We ran r2SCAN + T-matrix and Boltzmann transport on a substitutional La impurity at the Ga site (La_Ga) in GaN (charge +1, 1 unpaired electron, no free-carrier scattering, averaged over directions) (remark: this method missed its lab check on dopants that give free carriers; the defect's scattering is probably a little low; leaves out scattering by the defect's spin or reorientation; rough, as it's largely extrapolated to long waves; rough, as its electronic state depends on the k-points; sensitive to a small gap between the defect's levels) and found that its lattice part of the thermal conductivity at 300 K with 1 × 10²¹ defects per cm³ is 17.8 W/(m K).
We ran PBEsol (partly with r2SCAN force constants) + T-matrix and Boltzmann transport on Au on Ge's site in zinc-blende GeSi (F-43m) (ordered model, charge +1, no free-carrier scattering) (remark: the same calculation in r2SCAN missed its lab check on dopants that give free carriers; rough, as it's largely extrapolated to long waves; rough, as its electronic state depends on the k-points; the real, disordered material conducts heat much less well; the force constants are rough) and found that its lattice part of the thermal conductivity at 300 K with 1 × 10²¹ defects per cm³ is 5.51 W/(m K).
We ran r2SCAN + T-matrix and Boltzmann transport on a substitutional Ga impurity at the C site (Ga_C) in β-SiC (charge +1, 2 unpaired electrons, no free-carrier scattering, 1e20 defects/cm³) (remark: this method missed its lab check on dopants that give free carriers; the defect's scattering is probably a little low; leaves out scattering by the defect's spin or reorientation; may not be converged in the phonon mesh; rough, as its electronic state depends on the k-points) and found that its lattice thermal conductivity (T = 300 K, boundary mean free path Λ_b = 20 nm) is 26.0 W/(m K), its lattice thermal conductivity (T = 300 K, boundary mean free path Λ_b = 100 nm) is 49.7 W/(m K) and its lattice thermal conductivity (T = 300 K, boundary mean free path Λ_b = 1000 nm) is 73.9 W/(m K).
When B on O's site in wurtzite BeO (P63mc) (charge -3, no free-carrier scattering, 1e20 defects/cm³, averaged over directions) is calculated with PBEsol (partly with r2SCAN force constants) + T-matrix and Boltzmann transport (remark: the same calculation in r2SCAN missed its lab check on dopants that give free carriers), the κ_L (300 K, defect mass perturbation only) is 347 W/(m K).
We ran r2SCAN + T-matrix and Boltzmann transport on Ni on Ga's site in zinc-blende GaAs (F-43m) (neutral, 3 unpaired electrons, 1e20 defects/cm³) (remark: this method missed its lab check; leaves out scattering by the defect's spin or reorientation) and found that its lattice thermal conductivity (T = 300 K, boundary mean free path Λ_b = 20 nm) is 6.59 W/(m K), its lattice thermal conductivity (T = 300 K, boundary mean free path Λ_b = 100 nm) is 14.4 W/(m K) and its lattice thermal conductivity (T = 300 K, boundary mean free path Λ_b = 1000 nm) is 26.3 W/(m K).
When an As interstitial (Asᵢ) in zinc-blende BP (charge +1, no free-carrier scattering, 1e20 defects/cm³) is calculated with HSE06 (partly with r2SCAN force constants) + T-matrix and Boltzmann transport (remark: the same calculation in r2SCAN missed its lab check on dopants that give free carriers; from a small supercell, whose images affect the defect strongly), the lattice thermal conductivity κ_L at 300 K with the defect modeled as a massless force-constant perturbation is 162 W/(m K).
We ran r2SCAN + T-matrix and Boltzmann transport on a substitutional Pb impurity at the Zn site (Pb_Zn) in ZnO (neutral, averaged over directions) (remark: this method missed its lab check) and found that its lattice contribution to the thermal conductivity at 300 K with 1 × 10¹⁷ defects per cm³ is 47.9 W/(m K), its k_L (300 K, defect conc. 1e18 cm⁻³) is 46.7 W/(m K), its phonon thermal conductivity at 300 K and a defect density of 1 × 10¹⁹ cm⁻³ is 40.5 W/(m K), its k_ph (300 K, defect conc. 1e20 cm⁻³) is 25.1 W/(m K) and its lattice part of the thermal conductivity at 300 K with 1 × 10²¹ defects per cm³ is 8.82 W/(m K).
We ran r2SCAN + T-matrix and Boltzmann transport on an Al interstitial (Alᵢ) in BN (F-43m) (charge +1, no free-carrier scattering, 1e20 defects/cm³) (remark: this method missed its lab check on dopants that give free carriers; the defect's scattering is probably a little low) and found that its lattice thermal conductivity κ_L at 300 K with the defect modeled as a massless force-constant perturbation is 244 W/(m K).
When a Cu interstitial (Cuᵢ) in diamond (C) (neutral, 1 unpaired electron) is calculated with r2SCAN + T-matrix and Boltzmann transport (remark: this method missed its lab check; leaves out scattering by the defect's spin or reorientation; rough, as its electronic state depends on the k-points; rough, as an atom is too loosely held to be harmonic; the force constants are rough), the lattice contribution to the thermal conductivity at 300 K with 1 × 10¹⁷ defects per cm³ is 2310 W/(m K), the k_L (300 K, defect conc. 1e18 cm⁻³) is 2100 W/(m K), the phonon thermal conductivity at 300 K and a defect density of 1 × 10¹⁹ cm⁻³ is 1270 W/(m K) and the k_ph (300 K, defect conc. 1e20 cm⁻³) is 408 W/(m K).
When a substitutional Si impurity at the N site (Si_N) in AlN (charge +1, 2 unpaired electrons, no free-carrier scattering, averaged over directions) is calculated with PBEsol (partly with r2SCAN force constants) + T-matrix and Boltzmann transport (remark: the same calculation in r2SCAN missed its lab check on dopants that give free carriers; the defect's scattering is probably a little low; leaves out scattering by the defect's spin or reorientation; from a small supercell, whose images affect the defect strongly; sensitive to a small gap between the defect's levels), the lattice contribution to the thermal conductivity at 300 K with 1 × 10¹⁷ defects per cm³ is 309 W/(m K), the k_L (300 K, defect conc. 1e18 cm⁻³) is 282 W/(m K), the phonon thermal conductivity at 300 K and a defect density of 1 × 10¹⁹ cm⁻³ is 189 W/(m K) and the k_ph (300 K, defect conc. 1e20 cm⁻³) is 70.2 W/(m K).
When H on O's site in monoclinic ZrO2 (P21/c) (threefold O site, charge -1, no free-carrier scattering, 1e20 defects/cm³, averaged over directions) is calculated with PBEsol (partly with r2SCAN force constants) + T-matrix and Boltzmann transport (remark: the same calculation in r2SCAN missed its lab check on dopants that give free carriers; the change in the bonds probably reaches beyond the atoms calculated; the host's anharmonic force constants fit less well than usual; rough, as an atom is too loosely held to be harmonic; sensitive to a small gap between the defect's levels), the κ_L (300 K, defect mass perturbation only) is 10.7 W/(m K).
We ran HSE06 (partly with r2SCAN force constants) + T-matrix and Boltzmann transport on a substitutional Nb impurity at the Ga site (Nb_Ga) in ZnInGaO₄ (R3m) (ordered model, charge +2, no free-carrier scattering, 1e20 defects/cm³) (remark: the same calculation in r2SCAN missed its lab check on dopants that give free carriers; the defect's scattering is probably a little low; the real, disordered material conducts heat much less well) and found that its lattice contribution to the thermal conductivity in the c direction at 300 K is 16.6 W/(m K).
We ran PBEsol (partly with r2SCAN force constants) + T-matrix and Boltzmann transport on Ta on Al's site in zinc-blende AlAs (F-43m) (charge +2, no free-carrier scattering, 1e20 defects/cm³) (remark: the same calculation in r2SCAN missed its lab check on dopants that give free carriers; the defect's scattering is probably a little low; from a small supercell, whose images affect the defect strongly) and found that its lattice thermal conductivity (T = 300 K, boundary mean free path Λ_b = 20 nm) is 5.29 W/(m K), its lattice thermal conductivity (T = 300 K, boundary mean free path Λ_b = 100 nm) is 9.33 W/(m K) and its lattice thermal conductivity (T = 300 K, boundary mean free path Λ_b = 1000 nm) is 14.2 W/(m K).
When interstitial Ni in α-Al2O3 (R-3c) (neutral, averaged over directions) is calculated with HSE06 (partly with r2SCAN force constants) + T-matrix and Boltzmann transport (remark: the same calculation in r2SCAN missed its lab check), the lattice contribution to the thermal conductivity at 300 K with 1 × 10¹⁷ defects per cm³ is 37.3 W/(m K), the k_L (300 K, defect conc. 1e18 cm⁻³) is 37.0 W/(m K), the phonon thermal conductivity at 300 K and a defect density of 1 × 10¹⁹ cm⁻³ is 34.7 W/(m K), the k_ph (300 K, defect conc. 1e20 cm⁻³) is 24.4 W/(m K) and the lattice part of the thermal conductivity at 300 K with 1 × 10²¹ defects per cm³ is 9.61 W/(m K).
We ran r2SCAN + T-matrix and Boltzmann transport on a substitutional Au impurity at the Ga site (Au_Ga) in monoclinic Ga₂O₃ (octahedral Ga site, neutral, 1e20 defects/cm³, averaged over directions) (remark: this method missed its lab check) and found that its κ_L (300 K, defect mass perturbation only) is 15.4 W/(m K) and its lattice thermal conductivity at 300 K with defect scattering from force-constant changes only is 16.8 W/(m K).
When As on N's site in wurtzite InN (P63mc) (neutral, 1e20 defects/cm³, averaged over directions) is calculated with PBEsol (partly with r2SCAN force constants) + T-matrix and Boltzmann transport (remark: the same calculation in r2SCAN missed its lab check; the host's gap nearly or wholly closes in this functional), the κ_L (300 K, defect mass perturbation only) is 90.8 W/(m K) and the lattice thermal conductivity at 300 K with defect scattering from force-constant changes only is 59.2 W/(m K).